First-principles data

Within r2SCAN, Ca2EuB6 (P6/mmm) is found to have a shear elastic modulus of 94 GPa and a Young's modulus of 224 GPa.